Simulation summary

Task: estimate the G0W0 from r²SCAN + r²SCAN relaxation energies result for a rhodium-on-aluminum substitution in α-Al₂O₃ (R3̄c) (remark: less sure for a partly filled d or f shell; the host's gap may be too narrow; not converged with the cell's size; not checked against measurements).
Answer: transition level above valence band (+1/0) 2.50 eV and transition level above valence band (0/-1) 6.04 eV

Q: What does LC-ωPBE-D3(BJ)/SMD//B3LYP-D4 give for the aqueous cleavage of the Si-O bond of Si(OH)2F-OSiH3 (a cluster model of SiO2) by acid hydrolysis with H3O⁺ (4 further explicit waters, etchant at 1 mol/L, associative path) (remark: this method missed its lab check; in ωB97M-V/SMD it lies below a neighboring minimum, so is no barrier from that side; probably too high, as the hydronium must stay beside the bond)?
A: The Gibbs energy of the second transition state relative to the separated reactants (H transfer, 25 °C) is 57.4 kJ/mol.

Task: estimate the LC-ωPBE-D3(BJ)/SMD//B3LYP-D4 result for the aqueous reaction HF + H14Si9 (SMILES [SiH2]1[SiH]2[SiH2][SiH]3[SiH2][SiH]1[SiH2][SiH]3[SiH2]2) → H15FSi9 (SMILES F[SiH]1[SiH2][SiH]2[SiH2][SiH]([SiH3])[SiH2][SiH]1[SiH2]2) (undissociated molecules at 1 mol/L in pure water, no explicit solvent) (remark: checked against only a few measurements; the continuum hydrates HF too weakly).
Answer: Gibbs energy of reaction at 25 °C -55.7 kJ/mol

Q: What does transition-state theory on r²SCAN+rVV10 give for the reaction OH* + benzotriazole → C6H4N3* + H2O on amorphous HfO₂ surface bearing 6.7 OH groups per nm² (1.19 nm² supercell, gas pressure 10 Pa) (remark: this method missed its lab check on sticking probabilities; a lower path may exist; one patch of a glass that a learned potential made; other bonds change too)?
A: The Arrhenius activation energy of the reaction from the adsorbed state (250 °C) is 0.30 eV, the log10 of the prefactor of the reaction from the adsorbed state in s⁻¹ (250 °C) is 13.3, the log10 of the rate constant of the reaction from the adsorbed state in s⁻¹ (250 °C) is 10.5 and the log10 of the forward rate per site in s⁻¹, ignoring the reverse reaction (250 °C) is 4.3.

Q: What does binary-encounter-Bethe (BEB) theory on Hartree-Fock orbitals with an ωB97M-V threshold give for gaseous Si(allyl)Me3 (name: (allyl)trimethylsilane) (remark: not checked against measurements)?
A: The peak total electron-impact ionization cross section is 19.3 Å² and the electron energy at the peak of the ionization cross section is 72 eV.

Q: What does rev-vdW-DF2 give for scission of surface-bound CCCHCH(O)O into surface-bound CHCC and HCOO on W(110) (remark: this method missed its lab check)?
A: The activation barrier from the adsorbed reactant is 1.27 eV.

Q: What does optB88-vdW//r²SCAN+rVV10 give for acetylacetone (enol) adsorbed on OH-covered wurtzite CoO(0001) (5.7 bridging OH/nm²) as a model for the native oxide on Co (1.40 nm² surface unit cell) (remark: not checked against measurements; this method nearly closes the oxide's gap)?
A: The molecular adsorption energy (negative if bound) is -0.80 eV.

Q: What does PBEsol give for an Ni_3 cluster adsorbed on the α-cristobalite SiO₂(101) surface at a coverage of 4.9 single silanols/nm² (lowest total energy among the structures sampled, no cluster-surface reaction) (remark: the same calculation in r2SCAN+rVV10 missed its lab check; rests on an intact structure that is metastable against reacting with the surface; the flat form isn't level)?
A: The binding energy per atom against isolated adatoms (positive if bound) is 0.69 eV, the energy per atom relative to the bulk metal is 2.75 eV and the binding energy per atom against free atoms (positive if bound) is 2.71 eV.

Q: What does ωB97X-D3(BJ) give for the gas-phase reaction WCl5 + HOSiH2OSiH2OH → W(OSiH2OSiH2OH)Cl4 + HCl (second reactant: a molecular model of a pair of neighbouring silanols; surface modeled: silica) (remark: the new group bends back onto the metal, which a surface may not allow)?
A: The W-O distance (new bond in the first product) is 1.84 Å, the W-O Mayer bond order (new bond in the first product) is 1.15 and the Hirshfeld charge on the W in the first product is 0.56 e.

Task: estimate the ωB97M(2)//PBE0-D3(BJ) result for the gas-phase reaction NHI2 → NI2 + H (remark: not checked against measurements).
Answer: bond dissociation enthalpy at 298 K 360.4 kJ/mol

Task: estimate the LDA result for polar orthorhombic (Pca21) Hf0.5Zr0.5O2 with Y on 12.5% of the cation sites and compensating vacancies on 3.12% of the O sites ((111) film at 0% biaxial strain, one quasi-random Hf14Zr14Y4O62 cell) (remark: not checked against measurements).
Answer: lattice constant a 5.188 Å, lattice constant b 5.042 Å and lattice constant c 5.085 Å

Q: What does harmonic transition-state theory on rev-vdW-DF2 give for the elementary step CHOH* → COH* + H* at the Al/Ir-terminated (110) surface of IrAl (remark: this method missed its lab check on barriers)?
A: The log10 of the forward rate constant in s⁻¹ (200 °C) is 3.5, the log10 of the forward rate constant in s⁻¹ (300 °C) is 5.2, the log10 of the forward rate constant in s⁻¹ (400 °C) is 6.4 and the log10 of the backward rate constant in s⁻¹ (300 °C, per site at unit coverages) is 1.5.

Task: estimate the PBEsol on r²SCAN geometries result for the model's only Hf atom bonded to five O and two W in the orthorhombic Hf0.5Zr0.5O2 in a stack of W(001)/orthorhombic Hf₀.₅Zr₀.₅O₂/W(001) stack (remark: atoms' shifts narrowly missed their lab check; one small model of the interface; the shift's zero is unsure by a few tenths of an eV; the frozen core made Hf's shifts 21% too large in test molecules).
Answer: initial-state Hf 4f binding-energy shift (relative to the mean line 3 to 5.5 Å from the metal in the orthorhombic Hf0.5Zr0.5O2) -0.60 eV

Task: estimate the DD-RSH-CAM result for a nitrogen interstitial defect in alpha-As₂Se₃ (remark: a further charge may be stable; a lower state may be missing; this method missed its lab check).
Answer: highest stable charge 0.00 e and lowest stable charge -1 e

Q: What does ωB97M-V/SMD//B3LYP-D4 give for the aqueous cleavage of the Si-O bond of Si(OH)3-OPO(OH)2 (a cluster model of phosphosilicate glass) by HF2⁻ (3 further explicit waters, etchant at 1 mol/L, associative path) (remark: this method missed its lab check)?
A: The Gibbs energy barrier at 25 °C (largest rise from the reactants or any minimum reached first) is 25.6 kJ/mol and the log10 of the Eyring rate per bond in s⁻¹ (25 °C, 1 mol/L of etchant) is 8.3.

Q: What does r2SCAN give for C (Fd3̄m) ((110)[11̄0] shear loading, all other σ_ij = 0)?
A: The lowest phonon frequency (over a small supercell's wavevectors without the translations, negative if imaginary, at 35% shear strain) is 14.26 THz.

Q: What does optB88-vdW//rev-vdW-DF2 give for hydrogen loss from adsorbed CH₃CH(CH₂)O (CH₃CH(CH₂)O* → CH₃CH(CH)O* + H*) on the Si/Ti-terminated C54-TiSi₂(131) slab with bulk axes a < b < c (remark: the same calculation in rev-vdW-DF2 missed its lab check)?
A: The activation barrier from the adsorbed reactant is 0.96 eV.

Q: What does harmonic transition-state theory on r²SCAN+rVV10//rev-vdW-DF2 give for NH₃(a) → NH₂(a) + H(a) on the Mo(321) surface with a preadsorbed carbon density of 9.0 atoms/nm² (1.11 nm² surface supercell) (remark: the same calculation in rev-vdW-DF2 missed its lab check on clean surfaces' barriers; the surface itself rearranges; the search may have missed a lower arrangement of the layer; may include a further rebuilding of the surface; any barrier to entering the layer is left out)?
A: The log10 of the reaction probability per collision from the gas (300 °C, if the layer doesn't block it) is 0.0.

Task: estimate the r2SCAN result for the prismatic SF lying in the (112̄0) plane of BN (P6₃mc) (R = 1/2[11̄01]) (remark: not checked against measurements).
Answer: fault energy 2397 mJ/m²

Q: What does r2SCAN give for crystalline GaAs (F-43m) containing 6.25 N_As impurities per hundred As sites (1.4×10²¹ cm⁻³) (periodically repeated neutral dopants, lattice constants fixed at the undoped r2SCAN values, no SOC) (remark: not checked against measurements)?
A: The dopant scattering potential for electrons (rms matrix element times cell volume, between states 1.11 Å⁻¹ apart and 0.41 eV from the band edge) is 110 eV Å³.

Q: What does ωB97M-V//ωB97X-D3(BJ) give for gaseous n-C3F7I (name: heptafluoro-1-iodopropane)?
A: The I 5p share of the orbital emptied by vertical ionization is 96 % and the root-mean-square radius of the orbital emptied by vertical ionization is 1.5 Å.

Task: estimate the LAK on r²SCAN geometries result for Si-doped ZnO (P63mc, 6.25% of Zn sites substituted, 2.6×10²¹ cm⁻³) (periodically repeated neutral dopants, lattice constants fixed at the undoped r2SCAN values, no SOC) (remark: not checked against measurements).
Answer: Fermi level above the conduction band edge (undoped host with as many electrons in rigid bands) 2.376 eV and density of states at the Fermi level (undoped host with as many electrons in rigid bands) 5e+21 per eV per cm³

Task: estimate the B3LYP-D4/C-PCM with 12 explicit outer waters result for the monocation [Co(C₄H₄NO₂)(H₂O)₅]⁺ in water solution (octahedral, quartet, ligand bound by 1 amide N; ligand, in any protonation state: succinimidate).
Answer: mean bond length from Co to the ligand's amide N 2.184 Å, mean bond length from Co to water 2.141 Å, number of hydrogen bonds donated to the outer waters 8 and number of hydrogen bonds accepted from the outer waters 5

Q: What does HISS give for N on O's site in amorphous In-Zn oxide (In:Zn = 1:3) (at an O site originally bonded to Zn at 1.95 Å, Zn at 2.00 Å, Zn at 2.03 Å, In at 2.05 Å, Fermi level at the conduction band minimum, against ½N2 and ½O2) (remark: a learned potential made the glass; not checked against measurements, and a related check on crystals missed; one site in one model)?
A: The formation energy (charge +1) is 5.97 eV and the formation energy (charge -1) is 3.60 eV.